Simulation summary

Compound; Case; Functional; Remark; Areal net Bader charge density of the lower IrAl slab [e/nm²]; TiN net Bader charge per unit interface area [e/nm²]; Bader net charge per unit area, upper IrAl [e/nm²]
CsCl-type IrAl(110) / about 10 Å of melt-quenched TiN / CsCl-type IrAl(110) junction; best of 3 small samples by total energy, bottom/middle/top order, close-packed rows ∥ close-packed rows; DFT-r2SCAN; a learned potential made the glass; -2.0; 2.8; -0.8